Calculated properties

Formula & Space group & Method & Result \\
\hline
monoclinic Ni$_{4}$GeSi$_{3}$ & No. 11 & r²SCAN & root-mean-square displacement of silicon atoms along a at 298 K 0.071 Å; b-axis RMS displacement of Si at 298 K 0.071 Å; Si c-axis RMS displacement at 298 K 0.073 Å \\
Mg(NO3)2·2H2O & P21/c & r2SCAN+rVV10 & root-mean-square displacement of hydrogen atoms along a at 298 K 0.196 Å; b-axis RMS displacement of H at 298 K 0.214 Å; H c-axis RMS displacement at 298 K 0.211 Å; root-mean-square displacement of oxygen atoms along a at 298 K 0.120 Å; b-axis RMS displacement of O at 298 K 0.147 Å; O c-axis RMS displacement at 298 K 0.128 Å \\
orthorhombic Bi$_{2}$SiO$_{5}$ & No. 36 & r²SCAN & root-mean-square displacement of oxygen atoms along a at 298 K 0.102 Å; b-axis RMS displacement of O at 298 K 0.102 Å; O c-axis RMS displacement at 298 K 0.096 Å \\
monoclinic ScGaAl$_{2}$S$_{6}$ & No. 15 & r²SCAN & root-mean-square displacement of scandium atoms along a at 298 K 0.115 Å; b-axis RMS displacement of Sc at 298 K 0.092 Å; Sc c-axis RMS displacement at 298 K 0.089 Å; root-mean-square displacement of gallium atoms along a at 298 K 0.149 Å; b-axis RMS displacement of Ga at 298 K 0.142 Å; Ga c-axis RMS displacement at 298 K 0.105 Å \\
MoIr3 & P63/mmc & r²SCAN & Mo c-axis RMS displacement at 298 K 0.048 Å; 298 K rms displacement ⟨u_⊥c²⟩^(1/2) of molybdenum atoms 0.047 Å; Ir c-axis RMS displacement at 298 K 0.048 Å; 298 K rms displacement ⟨u_⊥c²⟩^(1/2) of iridium atoms 0.047 Å \\
tetragonal LaNi$_{2}$Si$_{2}$ & No. 139 & r²SCAN & La c-axis RMS displacement at 298 K 0.074 Å; 298 K rms displacement ⟨u_⊥c²⟩^(1/2) of lanthanum atoms 0.068 Å; Ni c-axis RMS displacement at 298 K 0.077 Å; 298 K rms displacement ⟨u_⊥c²⟩^(1/2) of nickel atoms 0.099 Å; Si c-axis RMS displacement at 298 K 0.087 Å; 298 K rms displacement ⟨u_⊥c²⟩^(1/2) of silicon atoms 0.080 Å \\
post-perovskite CaIrO$_{3}$ & - & r²SCAN & root-mean-square displacement of oxygen atoms along a at 298 K 0.070 Å; b-axis RMS displacement of O at 298 K 0.072 Å; O c-axis RMS displacement at 298 K 0.072 Å \\
triclinic Hf$_{7}$ZrO$_{16}$ & No. 1 & r²SCAN & root-mean-square displacement of oxygen atoms along a at 298 K 0.069 Å; b-axis RMS displacement of O at 298 K 0.069 Å; O c-axis RMS displacement at 298 K 0.067 Å \\
orthorhombic Sc$_{3}$ZrN$_{4}$ & No. 65 & r²SCAN & root-mean-square displacement of nitrogen atoms along a at 298 K 0.060 Å; b-axis RMS displacement of N at 298 K 0.060 Å; N c-axis RMS displacement at 298 K 0.060 Å \\
orthorhombic BaZn$_{5}$ & No. 63 & r²SCAN & root-mean-square displacement of barium atoms along a at 298 K 0.108 Å; b-axis RMS displacement of Ba at 298 K 0.114 Å; Ba c-axis RMS displacement at 298 K 0.099 Å; root-mean-square displacement of zinc atoms along a at 298 K 0.111 Å; b-axis RMS displacement of Zn at 298 K 0.101 Å; Zn c-axis RMS displacement at 298 K 0.105 Å \\
orthorhombic Cs$_{2}$Zn$_{3}$S$_{4}$ & No. 72 & r2SCAN+rVV10 & root-mean-square displacement of cesium atoms along a at 298 K 0.134 Å; b-axis RMS displacement of Cs at 298 K 0.126 Å; Cs c-axis RMS displacement at 298 K 0.138 Å; root-mean-square displacement of zinc atoms along a at 298 K 0.106 Å; b-axis RMS displacement of Zn at 298 K 0.111 Å; Zn c-axis RMS displacement at 298 K 0.118 Å \\
DyFeO$_{3}$ orthoferrite & - & r2SCAN+U & root-mean-square displacement of dysprosium atoms along a at 298 K 0.061 Å; b-axis RMS displacement of Dy at 298 K 0.071 Å; Dy c-axis RMS displacement at 298 K 0.069 Å; root-mean-square displacement of iron atoms along a at 298 K 0.063 Å; b-axis RMS displacement of Fe at 298 K 0.061 Å; Fe c-axis RMS displacement at 298 K 0.063 Å \\
RbSeF5 & Pnma & r²SCAN & root-mean-square displacement of rubidium atoms along a at 298 K 0.185 Å; b-axis RMS displacement of Rb at 298 K 0.171 Å; Rb c-axis RMS displacement at 298 K 0.165 Å; root-mean-square displacement of selenium atoms along a at 298 K 0.149 Å; b-axis RMS displacement of Se at 298 K 0.148 Å; Se c-axis RMS displacement at 298 K 0.141 Å \\
trigonal CaMg$_{2}$SbAs & No. 156 & r2SCAN+rVV10 & As c-axis RMS displacement at 298 K 0.092 Å; 298 K rms displacement ⟨u_⊥c²⟩^(1/2) of arsenic atoms 0.090 Å \\
SrVSeO6 & P-31c & r²SCAN & Sr c-axis RMS displacement at 298 K 0.075 Å; 298 K rms displacement ⟨u_⊥c²⟩^(1/2) of strontium atoms 0.098 Å; V c-axis RMS displacement at 298 K 0.087 Å; 298 K rms displacement ⟨u_⊥c²⟩^(1/2) of vanadium atoms 0.071 Å; Se c-axis RMS displacement at 298 K 0.079 Å; 298 K rms displacement ⟨u_⊥c²⟩^(1/2) of selenium atoms 0.067 Å \\
monoclinic KHo(CO$_{3}$)$_{2}$ & No. 15 & r²SCAN & root-mean-square displacement of potassium atoms along a at 298 K 0.117 Å; b-axis RMS displacement of K at 298 K 0.127 Å; K c-axis RMS displacement at 298 K 0.152 Å; root-mean-square displacement of holmium atoms along a at 298 K 0.081 Å; b-axis RMS displacement of Ho at 298 K 0.076 Å; Ho c-axis RMS displacement at 298 K 0.085 Å \\